When Zr8Co6PdPt (space group P2/m) is calculated with TM, the density of states within about 0.4 eV of the Fermi energy is 0.892 states/eV per atom, the near-E_F spin polarization is 18.31 % and the maximum site-projected spin moment is 1.367 μB.
When Mg2GdLi (space group I4/mmm) is calculated with HSEsol, the density of states within about 0.4 eV of the Fermi energy is 0.571 states/eV per atom, the polycrystalline shear modulus in the Voigt-Reuss-Hill approximation is 12.76 GPa, the VRH Young's modulus is 33.76 GPa, the highest phonon frequency at q = 0 for the cell used in the calculation is 278.1 cm^-1, the maximum site-projected spin moment is 7.539 μB and the ν_VRH is 0.323.
We ran rSCAN on ZrW4Se10 (space group P-3m1) and found that its density of states within about 0.4 eV of the Fermi energy is 0.428 states/eV per atom.
When Gd3AlO (space group P-4m2) (at 6 GPa) is calculated with HSE06, the density of states within about 0.4 eV of the Fermi energy is 0.400 states/eV per atom and the maximum site-projected spin moment is 7.087 μB.
When Sr3HfFe2O9 (space group P4/mmm) is calculated with r2SCAN, the density of states within about 0.4 eV of the Fermi energy is 0.114 states/eV per atom, the near-E_F spin polarization is 42.01 % and the maximum site-projected spin moment is 3.439 μB.
We ran PBEsol on ordered Co3Al2.5Ga1.5 (space group Pm) (Pm order with 42% unlike pairs) and found that its density of states within about 0.4 eV of the Fermi energy is 0.705 states/eV per atom and its E_rel (reference: Pm ordering, 75% unlike pairs) is 3.742 meV/atom.
When TaNb2MoW12 (space group Fmmm) (at 8 GPa) is calculated with BEEF-vdW, the density of states within about 0.4 eV of the Fermi energy is 0.427 states/eV per atom.
We ran r²SCAN+SOC on Nb4Mo8IrRh3 (space group Cm) (+1.5% biaxial strain in the (001) plane) and found that its density of states within about 0.4 eV of the Fermi energy is 1.036 states/eV per atom.